Calculated properties

1. ZrW intermetallic (P321, no. 150): DFT (r2SCAN) heat of formation -0.1 eV per atom
2. Hf2Ti3C4 (C2/m): DFT (r2SCAN) heat of formation -0.9 eV per atom
3. Ti5CoC5 (titanium cobalt carbide) (P4/nmm, no. 129): DFT (r2SCAN) heat of formation -0.9 eV per atom
4. GeRu2O5 (C2/c, no. 15): DFT (r2SCAN) heat of formation -1.2 eV per atom
5. MoNiIrSi2 (molybdenum nickel iridium silicide) (P2_1/m, no. 11): DFT (r2SCAN) heat of formation -0.5 eV per atom
6. BaGa5Si3 (Pbcm): DFT (r2SCAN) heat of formation -0.2 eV per atom
7. Ag3Ga2P3 (P1): r²SCAN+rVV10 heat of formation -0.2 eV per atom
8. ScSb3S6 (Cmc21): r²SCAN+rVV10 heat of formation -0.8 eV per atom
9. zirconium(III) nitride (P6_3/mmc, no. 194), NM calculation: DFT (r2SCAN) heat of formation -2.0 eV per atom [experiment: ZrN (Fm-3m): formation enthalpy = -355.28 kJ/mol (298 K)]
10. Sr2YBiSe5 (Pnma): r²SCAN+rVV10 heat of formation -1.8 eV per atom
11. ZnZrN2 (zinc zirconium nitride) (Pna2_1, no. 33): DFT (r2SCAN) heat of formation -1.1 eV per atom
12. MnV3O6 (manganese vanadium oxide) (P1, no. 1): r²SCAN+U heat of formation -2.4 eV per atom
13. CuCoCr2Te6 (R3m): r²SCAN+rVV10 heat of formation -0.3 eV per atom
14. TaNbSi2N6 (Pmc21): DFT (r2SCAN) heat of formation -1.1 eV per atom
15. ScGa2 intermetallic (P6/mmm, no. 191): r²SCAN+rVV10 heat of formation -0.6 eV per atom
16. Co6Si2B (P-62m): DFT (r2SCAN) heat of formation -0.2 eV per atom
17. NiMo2O6 (nickel molybdenum oxide) (P4_2/mnm, no. 136): r²SCAN+U heat of formation -1.8 eV per atom
18. NbIr2Zn (I4/mmm): DFT (r2SCAN) heat of formation -0.6 eV per atom
19. Pa3N4 (protactinium nitride) (I-43d, no. 220): DFT (r2SCAN) heat of formation -1.6 eV per atom
20. Mn22GaB6 (manganese gallium boride) (Imm2, no. 44): DFT (r2SCAN) heat of formation -0.1 eV per atom
21. Mg3RuO5 (Cmme): DFT (r2SCAN) heat of formation -2.3 eV per atom
22. GaAlGeO5 (P2/m, no. 10), NM calculation: r²SCAN+U heat of formation -2.5 eV per atom
23. Ni3O4 (nickel oxide) (Cmmm, no. 65): r²SCAN+U heat of formation -1.1 eV per atom
24. Mg2Cd5FeSn4O16 (C2, no. 5): r²SCAN+U heat of formation -1.9 eV per atom
25. CuMnOSe (P-1, no. 2): r²SCAN+rVV10 heat of formation -1.1 eV per atom
26. Pb2TiO3 (lead titanium oxide) (I4mm, no. 107): r²SCAN+U+rVV10 heat of formation -2.1 eV per atom
27. iridium(IV) selenide (P-1, no. 2), NM calculation: r²SCAN+rVV10 heat of formation -0.3 eV per atom
28. RbSrBi6 (Fm-3m): r²SCAN+rVV10 heat of formation -0.3 eV per atom
29. YAlAs2 (Pmn21): r²SCAN+rVV10 heat of formation -1.1 eV per atom
30. ScAgSn intermetallic (F-43m, no. 216), NM calculation: DFT (r2SCAN) heat of formation -0.5 eV per atom
31. RuTa2O7 (C2/c): r²SCAN+rVV10 heat of formation -2.5 eV per atom
32. Li5AgHg3Sb4 (lithium silver mercury antimonide) (P-4m2, no. 115): r²SCAN+rVV10 heat of formation -0.4 eV per atom